Formula	Symmetry	Case	Method	Remark	Result
gold indium bromide (AuInBr4)	R-3m	-	r2SCAN	-	mean density of states in a window of roughly ±0.4 eV centred on EF 0.921 states/eV per atom
ruthenium cobalt silicide (RuCo3Si8)	C2/m	under an applied pressure of 1.5 GPa	PBEsol	-	lattice constant a 12.57 Å; cell length b 3.766 Å; unit cell dimension c 6.629 Å; ρ_calc 5.372 g/cm³; average nearest-neighbor distance ⟨dNN⟩ 2.298 Å; shortest Co–neighbor distance in the first coordination shell 2.274 Å
Na3SbO3	I-43m	under an applied pressure of 9 GPa	PBE	-	average volume per atom 13.6 Å3/atom
BiSbSeTe2	-	two-dimensional crystal	PET-OMat-S (machine-learned potential)	-	lowest zone-center optical phonon frequency (negative if imaginary) 39.23 cm-1
magnesium germanium nitride	P3m1	(0001)-plane biaxial strain: +1%	PBEsol	doubtful	shortest N–neighbor distance in the first coordination shell 1.761 Å
Co6GeSi2	P-62m	fixed Pd6GeSi2 cell	PBE	-	average nearest-neighbor distance ⟨dNN⟩ 2.511 Å; average first-shell bond length around the Co site 2.792 Å
ScIn2BN4	P3m1	-	r2SCAN	-	computed band gap 0.96 eV
intermetallic W2Mo	P-3m1	(0001)-plane biaxial strain: +3%	PET-MAD-S 1.6 (machine-learned potential)	-	lowest zone-center optical phonon frequency (negative if imaginary) 148.5 cm-1
Mg2STe	P3m1	(11-20)-plane biaxial strain: +1.2%	PBEsol0	-	computed band gap 2.77 eV
tantalum tungsten molybdenum phosphide (TaWMoP3)	R3	-	PBEsol	-	lattice constant a 5.607 Å; unit cell dimension c 9.667 Å; ρ_calc 10.48 g/cm³; average nearest-neighbor distance ⟨dNN⟩ 2.460 Å
cadmium mercury telluride (CdHgTe2)	P3m1	(0001)-plane biaxial strain: +1.5%	LDA	-	lowest zone-center optical phonon frequency (negative if imaginary) 22.91 cm-1
L12 ScPt3	Pm-3m	-	PBEsol	without LO-TO splitting	ω_max(Γ) 236 cm-1
BST50	R3m	-	rigid-ion Morse (force field)	doubtful	lowest zone-center optical phonon frequency (negative if imaginary) 131.5 cm-1
AsNbO4	Cmmm	fixed SbNbO4 cell	LDA	-	me* 0.42 mₑ
potassium lanthanum hafnium oxide (KLaHf2O6)	Fm-3m	-	HSE06@PBE	-	computed direct band gap 4.931 eV
tantalum pentoxide	Cmmm	uniaxially strained by -2% along [010]	PBE	-	energy difference ΔE with respect to the unstrained lattice 4.892 meV atom⁻¹; stress along the uniaxial loading direction (positive for tension) -5.415 GPa
Ru2GeSi	P21	-	PBEsol	-	shortest Si–neighbor distance in the first coordination shell 2.395 Å; longest Si bond length in the first coordination shell 2.995 Å
W2SeO9	Cmmm	-	PBE	-	average volume per atom 14.4 Å3/atom
intermetallic Cu3Al5	Pm	uniaxially strained by +2% along [100]	PBE	doubtful	energy difference ΔE with respect to the unstrained lattice 2.132 meV atom⁻¹
tantalum titanium carbide (Ta2TiC3)	P-3m1	-	PET-OMAD-S (machine-learned potential)	-	average volume per atom 10.6 Å3/atom
tungsten molybdenum nitride (W2Mo5N7)	P-6m2	-	PBEsol	-	mean density of states in a window of roughly ±0.4 eV centred on EF 0.541 states/eV per atom
intermetallic PtNiAuZn	F-43m	-	PBEsol	-	average volume per atom 13.8 Å3/atom
magnesium zinc cadmium selenide (MgZn4CdSe6)	C2	-	PBE+D3	-	me* 0.11 mₑ
indium sulfide	-	two-dimensional crystal	PBE	-	VBM depth below vacuum 6.87 eV